Q: What does r2SCAN-D4//ωB97X-D3(BJ) give for the gas-phase dissociative electron attachment e⁻ + WCl5(NMe3) → WCl5⁻ + NMe3 (remark: not checked against measurements)?
A: The reaction threshold energy from thermochemistry at 0 K is -2.13 eV.

Q: What does PBEsol on r2SCAN geometries give for a Ca(Al) center in Ni-Al compound Ni2Al3 (P-3m1) (the lowest of the inequivalent sites) (remark: not checked against measurements)?
A: The solution energy of Ca relative to bulk Ca and bulk Al is 2.38 eV.

Task: estimate the DD-r2SCAN result for Fe(Ga)-Al(Ga) in hexagonal GaN (net spin 5 μB at charge 0 and 4 μB at charge -1) (remark: such values missed their lab check).
Answer: vertical optical emission energy, conduction band to defect, charge 0 before capture 0.09 eV, Franck-Condon photoionization energy for electron release from charge -1 1.22 eV, vertical optical emission energy, defect to valence band, charge -1 before capture 2.47 eV and optical ionization energy (vertical) for hole detrapping from charge 0 3.60 eV

Task: estimate the DD-PBE0 on r2SCAN geometries result for Y interstitial in a-TiO2 (Fermi level at mid-gap) (remark: not checked against measurements; a learned potential made the glass).
Answer: ground-state charge state 3 e

Task: estimate the r2SCAN on r2SCAN+rVV10 geometries result for one triplet O2 molecule in Ga2O3 (amorphous) (at one cell's bottleneck, in a ring of 5 Ga and 5 O atoms, centred 1.44 Å from the nearest atom of the undisturbed glass, closest contact O to Ga 2.17 Å) (remark: not checked against measurements; a learned potential made the glass; bonds of the glass change; the search can miss sites where the gas takes an electron or reacts; the gas is partly an ion, which semilocal DFT favours).
Answer: activation energy for permeation, from the gas phase to the top of the easiest path through the glass 3.41 eV and ETS − E_min for diffusion (TS: highest point of the easiest path through the glass, min: lowest-energy site) 2.52 eV

Q: What does r²SCAN give for an O atom (bonded to 1 In and 2 Ga; 2.77 Å from the defect) at an O vacancy with one H 3.7 Å away (charge -1; as H on metal; the missing O was bonded to 1 In and 2 Ga; the metals nearest to the vacant site are In at 1.5 Å, In at 2.0 Å, In at 2.4 Å, In at 3.3 Å and Ga at 3.3 Å) in amorphous oxide of In and Ga in the atomic ratio 1:1 (remark: not checked against measurements; a learned potential made the glass; it may ionize in a larger cell; metals trap two of the electrons, and in HSE06 such forms are almost never as stable as charge +1; without the cell's charged background, about 0.2 eV higher per unit of positive charge; with the core hole its sign may differ)?
A: The initial-state O 1s core-level binding energy shift relative to the O average in the defect-free film is -0.02 eV and the initial-state O 1s core-level shift (CLS) from the same atom's binding energy in the pristine structure is -0.04 eV.

Q: What does HSE06 give for an O vacancy plus added NH near the interface between amorphous La2O3 and the amorphous SiO2 beneath it (0.5 Å into the amorphous La2O3 from interface 1) (remark: one site in one model; a nearby site is lower; a lower state of another sort isn't counted; a lower structure may be missing; the passivant doesn't stay bonded at the defect; its depth differs with its charge; not checked against measurements)?
A: The binding energy of NH at the defect relative to a free NH radical (positive if bound), same charge +2 before and after is 5.83 eV.

Task: estimate the r2SCAN on HSE06 geometries result for H(i)-Y(Hf) in HfSiO4 (I41/amd) (charge +1, spin 1/2, about C1 symmetry, nucleus: Hf with 8 O at 2.05 to 2.30 Å, 2.18 Å from the atom with the most spin).
Answer: spin density integrated over the atom's Voronoi cell -0.010 electrons

Q: What does r²SCAN give for Rh on P's site in MoP (P-6m2)?
A: The QTAIM atomic charge q(Rh) is -0.60 e, the local magnetic moment on Rh is 0 Bohr magnetons, the relaxation volume ΔV_rel is 5.0 Å3, the closest Rh-Mo contact is 2.55 Å and the closest Rh-P contact is 3.08 Å.

Q: What does r2SCAN on HSE06 geometries give for a Te(O) center in α-quartz SiO2 (charge +1, spin 1/2, about C1 symmetry, nucleus: O with 2 Si at 1.60 to 1.62 Å, 3.07 Å from the atom with the most spin) (remark: in a test radical the isotropic part was over 25% off the all-electron value)?
A: The isotropic hyperfine parameter a for ¹⁷O is -7.11 MHz and the electron–nuclear dipolar coupling constant T for ¹⁷O (A∥ = A_iso + 2T) is -4.07 MHz.

Task: estimate the PBEsol on HSE06 geometries result for an Os(Ti) center in rutile TiO2 (P42/mnm) (charge +3, spin 1/2, about D2h symmetry, nucleus: Ti with 6 O at 1.85 to 2.07 Å, 3.07 Å from the atom with the most spin, mean of 2 alike) (remark: not checked against measurements; the sign means little, as η is near 1).
Answer: nuclear quadrupole coupling constant CQ of ⁴⁷Ti 9.89 MHz

Q: What does r2SCAN-D4/SMD//B3LYP-D4 with 12 explicit outer waters give for I⁻ binding to [NiI(H2O)5]⁺ in water (giving [NiI2(H2O)4] + H2O) (remark: the same calculation in ωB97M-V/SMD missed its lab check; the method's mean absolute error on like measurements is 2.9 log units)?
A: The base-10 logarithm of the binding constant K at 25 °C is -2.5.